clean Ru(0001) compared with amorphous SiO2 with an OH density of 4.1 nm⁻², initial uptake of dicarbonyl(cyclopentadienyl)(ethyl)ruthenium after the inhibitor (dimethylamino)trimethylsilane (100 Pa; a full layer wherever it stays), precursor gas at 10 Pa | transition-state theory on r2SCAN+rVV10 (no better than guessing on published processes) (remark: this method missed its lab check on sticking probabilities; first steps on ideal surfaces, not a film's selectivity; one patch of a glass that a learned potential made; the slab has a lower form; this approach missed its lab check on selectivity; uptake on Ru(0001) is rough; uptake on SiO2 may be too high) | log10(R_Ru(0001)/R_SiO2) for uptake at 150 °C 30.7 | log10(R_Ru(0001)/R_SiO2) for uptake at 250 °C 24.8
single Cs atom on freestanding pristine monolayer 1T-HfSe2 | RPBE on r2SCAN+rVV10 geometries (remark: the same calculation in r2SCAN+rVV10 missed its lab check; may not be converged) | transition-state energy relative to the isolated atom, for passage through the sheet 4.77 eV
aqueous ligand substitution [RuF4(H2O)2]⁻ + F⁻ → [RuF5(H2O)]²⁻ + H2O | LC-ωPBE-D3(BJ)/SMD//B3LYP-D4 with no outer waters (remark: the same calculation in ωB97M-V/SMD missed its lab check; the method's mean absolute error on like measurements is 8.8 log units) | log stability constant (log₁₀ K) at 25 °C 6.6
an isolated pair of neutral H and Ca atoms, lowest electronic state found, the interaction energy over the bare nuclei's repulsion | scalar-relativistic r2SCAN (remark: not checked against measurements) | screening function at r = 0.25 Å 0.305 | screening function at r = 0.3 Å 0.258 | screening function at r = 0.35 Å 0.216 | screening function at r = 0.4 Å 0.180 | screening function at r = 0.45 Å 0.150 | screening function at r = 0.5 Å 0.125
bare Cu(111), reaction SiH3(NiPr2) → C6H16NSi* + H* (by C-H scission; SiH3(NiPr2) = (diisopropylamino)silane), 0.88 nm² cell | r2SCAN+rVV10 (remark: not checked against measurements) | reaction energy before product desorption, relative to the separated reactants -0.37 eV
fluorinated wurtzite ZnO(10-10), with 11.9 F per nm², reaction Zn(hfac)2* → Zn vacancy + Zn(hfac)2(g) at a top Zn atom (originally bonded to 4 F and 1 O), 1.34 nm² cell | rev-vdW-DF2//r2SCAN+rVV10 (remark: not checked against measurements; a structure isn't fully relaxed; the surface is metastable, as it has a lower form) | ΔE_des of the etch product 1.56 eV
F replacing a host O atom at the 180° domain wall lying in the (11-20) plane of ferroelectric LiNbO3 (R3c), for the Y wall, with a charge-+1 defect at (0.875, 0.25, 0.625) in rhombohedral coordinates of the non-polar parent and a wall defect density of 1 per 82 Å² | LDA on r2SCAN+rVV10 geometries (remark: not checked against measurements; uncorrected for its images' field, which can attract the wall) | energy barrier for the domain wall to step through the defect in the easier direction 0.068 eV | energy barrier for the domain wall to step through the defect in the harder direction 0.084 eV | ΔE_barrier for the DW to pass the defect, overall, easier direction 0.194 eV | ΔE_barrier for the DW to pass the defect, overall, harder direction 0.231 eV
Si(100)-(2×1), with one H on each dimer atom, inhibitor layer of butanal (bound by butanal + H* → C4H9O*), 1.18 nm² cell | rev-vdW-DF2//r2SCAN+rVV10 (remark: r2SCAN+rVV10 missed its lab check on layers' densities and losses; this layer may not form) | reaction energy per added molecule from 5.1 to 5.9 per nm² -1.53 eV | reaction energy per added molecule from 5.9 to 6.8 per nm² -1.19 eV
wurtzite CdS (P63mc), interstitial F | r2SCAN+rVV10 with HSE06 band edges (remark: a lower state may be missing) | maximum stable charge state 1 e | lowest thermodynamically stable charge state -1 e
isolated neutral Pd–Os diatomic system, b = 0 trajectory on the lowest electronic state found, as a function of relative translational energy | scalar-relativistic LDA (remark: not checked against measurements) | minimum approach distance at an energy of 300 eV 0.959 Å | minimum approach distance at an energy of 1000 eV 0.731 Å | minimum approach distance at an energy of 3000 eV 0.538 Å
cubic AlNi (Pm-3m), V_Al–N complex, N coordination: 2 Ni + 3 Al, one Ni relocated (Ni site → Al site) | r2SCAN | lowest of the three local vibrational mode energies of N (host atoms fixed) 60 meV | second-lowest of the three local vibrational mode energies of N (host atoms fixed) 66 meV | vibrational quantum hν of N in a rigid host (stiffest of three modes) 73 meV
bare NiSi(010), in the setting Pnma, whose b is the shortest axis, reaction Ru(tmm)(CO)3 → Ru(tmm)(CO)2* + CO* (with further changes of bonds; Ru(tmm)(CO)3 = tricarbonyl(trimethylenemethane)ruthenium), 1.13 nm² cell | r2SCAN+rVV10 (remark: not checked against measurements; other bonds change too; the slab has a lower form) | reaction energy before product desorption, relative to the separated reactants -2.29 eV
hydroxylated (-111)-oriented monoclinic HfO2 surface with 2.3 × 10¹⁴ terminal and 2.3 × 10¹⁴ bridging OH per cm², band of the bend of OH bonded to Hf (mixed with the torsion of OH bonded to Hf; the higher in wavenumber of 2 such; one mode per cell) at the reacting site after the step Mo(CO)6 → Mo(CO)5* + CO, cell covering 1.3 square nanometres | rev-vdW-DF2 (remark: such values missed their lab check in r2SCAN+rVV10; the product may have lower forms) | harmonic vibrational frequency 759 1/cm
wurtzite GaN with La on 16.7% of the cation sites, (0001) film at -2% biaxial strain, one quasi-random Ga40La8N48 cell, lowest unconstrained path found for polarization reversal in 48 formula units | r2SCAN (remark: not checked against measurements) | barrier height for polarization switching 67.8 meV per formula unit
hydrogenated amorphous silicon carbonitride (SiCN:H) with 39% H (modelled as Si36N22C28H54), one CO2 molecule, at one cell's bottleneck, centred 2.18 Å from the nearest atom of the undisturbed glass, closest contact O to H 2.37 Å | transition-state theory on r2SCAN+rVV10 (remark: not checked against measurements; the glass is a bond-switching model; for the intact gas, which may also react with the glass; the top is approximate, as no saddle converged; uncertain by an order of magnitude or more; a real film may be far more permeable) | log10 of that cell's dilute-gas permeability in mol/(m s Pa) at 200 °C -14.2 | log10 of that cell's dilute-gas permeability in mol/(m s Pa) at 400 °C -14.2
the gas-phase dissociation GaCl(NEtMe)⁺ → Ga(NEtMe)⁺ + Cl | ωB97M-V//ωB97X-D3(BJ) (remark: not checked against measurements; the ion is at best metastable) | ΔE_diss(0 K) 2.80 eV
Ir/Ir(111), single adatom at an A-type step with alternating Ir and Zn edge atoms | transition-state theory on PBEsol with r2SCAN+rVV10's prefactor (remark: the same calculation in r2SCAN+rVV10 missed its lab check on barriers; the adatom is metastable, as it's lower once it enters or rearranges the surface; the added element's arrangement is assumed) | k_hop,down per path (T = 25 °C) 1.4e-07 s⁻¹ | k_hop,down per path (T = 100 °C) 0.0010 s⁻¹ | k_hop,down per path (T = 250 °C) 28 s⁻¹ | k_hop,down per path (T = 400 °C) 7800 s⁻¹
oxygen vacancy near the a-HfO2/a-Al2O3 interface, site in the amorphous Al2O3 film, 1.0 Å off interface 2, bonds to 2 aluminum and 1 hafnium | HSE06 (remark: one site in one model; not converged with the cell's size; a lower structure may be missing; this method missed its lab check) | effective electron correlation energy, U_eff, of the defect in charge state +1 -0.82 eV
gaseous WCl4Br⁻, triplet, anion of: bromotetrachlorotungsten | ωB97X-D3(BJ) | zero-point vibrational energy 0.156 eV | lowest harmonic frequency 72 1/cm | highest harmonic vibrational frequency 394 1/cm
amorphous MoO3 with 4.1 OH per nm² (a model of molybdenum's native oxide), reaction [C4H9O3P]H* + MoO2Cl2 → [C4H9O3P]MoO2Cl* + HCl at a full inhibitor layer of butylphosphonic acid (bound by BuPO3H2 + OH* → PC4H10O3* + H2O; 3.4 per nm²), less one molecule per cell,, 1.46 nm² cell | HSE06-D3(BJ)//r2SCAN+rVV10 (remark: not checked against measurements; a structure isn't fully relaxed; from a constrained structure, not a true saddle; one patch of a glass that a learned potential made; the reference layer relaxed to a lower form) | transition-state energy referenced to the reactants at infinite separation -0.08 eV | surface reaction barrier starting from the adsorbed state 0.74 eV
freestanding (11-20)-oriented α-Al2O3 (corundum structure, R-3c) film 6 cation layers thick, pristine surface, indexed using lattice parameters 4.8, 4.8 and 13.0 Å | one-shot HSE06 on r2SCAN+rVV10 orbitals and geometries (remark: not checked against measurements; the k-mesh can miss a band edge) | mean electron affinity χ of the two faces, referenced to the bulk conduction band minimum 1.50 eV
gas-phase reaction RhCl(CO)2 + H2 → RhH(CO)2 + HCl | PBE0-D3(BJ) (remark: not checked against measurements) | heat of reaction at 298 K (ΔH, negative if exothermic) 77.0 kJ/mol | reaction entropy at a temperature of 298 K and a pressure of 1 bar 31 J/(mol K)
monoclinic O5Ta2 (C2/m) | optB88-vdW//rev-vdW-DF2 (remark: not checked against measurements; has imaginary modes) | enthalpy of formation at 298 K from solid Ta and O2 gas at 1 bar (harmonic approximation) -3.059 eV per atom
Sn(NMe2)4 adsorbed on α-quartz SiO2(0001) with 9.7 geminal silanols per nm², coverage 0.70 per nm², reacted: SnC8H26N4 (with H2 from the surface, on O) | r2SCAN+rVV10 (remark: this method missed its lab check; other products may be lower) | reactive adsorption energy from the gas (negative if exothermic) -1.98 eV
amorphous SiBCN with 8% H (modelled as Si28B24N54C8H10), reaction Si-C + HF → Si-F + H-C of one molecule with one Si-C bond, lowest found in a search over such bonds | r2SCAN+rVV10 (remark: this method missed its lab check on reaction energies; the glass is a bond-switching model; this glass's gap and easiest reactions may be those of defects; the attacked bond doesn't fully break) | ΔE_rxn (vs. free molecule + empty glass, negative = favourable) -3.54 eV
gas-phase dissociative electron attachment e⁻ + V(NMe2)2 → V(NMe2)⁻ + NMe2 | ωB97M-V//ωB97X-D3(BJ) (remark: not checked against measurements) | thermochemical reaction threshold ΔE(0 K) 2.51 eV
atomic O adsorbed on Ge(110), with one H on each top Ge atom, coverage 0.74 per nm² | r2SCAN+rVV10 (remark: at best metastable, as a reacted form is lower in r2SCAN+rVV10; a bond of the surface opens) | surface deformation energy 1.38 eV | interaction energy of the strained adsorbate and surface in the distortion/interaction analysis -6.23 eV | Ec^nl contribution to E_ads -0.06 eV | zero-point energy change upon adsorption (ΔZPE) 0.08 eV | highest-frequency harmonic mode of the adsorbate 822 1/cm
4H-CSi (P6_3mc), Co_Si, 4H polytype, charge -2, spin 3/2, on the hexagonal site of Si, about C3v symmetry, nucleus: Si with 4 C at 1.83 to 1.90 Å, 3.07 Å from the atom with the most spin, mean of 3 alike | DD-PBE0 on HSE06 geometries (remark: the isotropic part lacks core polarization) | A_iso(²⁹Si) -2.62 MHz | ²⁹Si dipolar hyperfine coupling T (A∥ = a_iso + 2T) -0.37 MHz
Si–Si oxidation reaction between the HO2⁻ anion and the SiH2(OH)–SiH2OH molecular cluster model of silicon in water, 3 additional explicit water molecules, 1 M etchant, stepwise oxidation | PBE0-D3(BJ)/SMD//B3LYP-D4 (remark: this method missed its lab check) | effective activation Gibbs energy at 25 °C (maximum rise above the lowest preceding minimum, reactants included) 34.3 kJ/mol | log10(k_Eyring/s⁻¹) per bond at 25 °C with 1 mol/L etchant 6.8
the reaction AlBr3* → AlBr2* + Br* on Mo(111) | optB88-vdW//rev-vdW-DF2 (remark: the same calculation in rev-vdW-DF2 missed its lab check) | intrinsic activation energy of the surface step, from the adsorbed reactant 0.15 eV | transition-state level on the energy profile, with the gas-phase reactant as zero -3.95 eV
underdense amorphous InGaZnO4 of density 4.75 g/cm³, In atom (neighbours O at 2.07, 2.15 and 2.23 Å; nearest metal Zn at 3.19 Å; 2.91 Å from the defect) with the most spin in its sphere at an O vacancy holding one H (charge 0; as H on metal; the missing O was bonded to 2 In, 1 Ga and 1 Zn; nearest metals Zn at 2.0 Å, Ga at 2.2 Å, In at 2.6 Å, In at 2.9 Å and Ga at 3.2 Å) | r2SCAN (remark: not checked against measurements; a learned potential made the glass; this method's Ga and In couplings were 30 to 70% too small in two measured radicals; the isotropic part lacks core polarization; this form is never the stable one in HSE06) | ¹¹⁵In isotropic hyperfine coupling constant 6962 MHz | principal ¹¹⁵In hyperfine coupling constant of least magnitude 6872 MHz | ¹¹⁵In hyperfine coupling tensor principal component (intermediate in magnitude) 6876 MHz | ¹¹⁵In hyperfine coupling tensor principal component (largest in magnitude) 7139 MHz
SiBr2Cl2 on the Mo/Si-terminated (110) surface of tetragonal MoSi2 | r2SCAN+rVV10//rev-vdW-DF2 (remark: the same calculation in rev-vdW-DF2 missed its lab check on binding energies) | Gibbs free energy change on adsorption (harmonic) at 200 °C and 10 Pa -0.80 eV | Gibbs free energy change on adsorption (harmonic) at 300 °C and 10 Pa -0.55 eV | Gibbs free energy change on adsorption (harmonic) at 400 °C and 10 Pa -0.29 eV